First-principles data

- LiSbF6 in Fm-3m: DFT (PBEsol) bulk elastic modulus 30 GPa
- monoclinic Cu2NiPbO4 in No. 10: PET-OMat-S (machine-learned potential) (remark: not the ground state) bulk elastic modulus 104 GPa
- monoclinic Lu2Ga2SiGe3O14 in No. 12: DFT (PBEsol) bulk elastic modulus 222 GPa
- rhombohedral CdHg4Zn3Se8 in No. 160: PET-OMat-S (machine-learned potential) bulk elastic modulus 46 GPa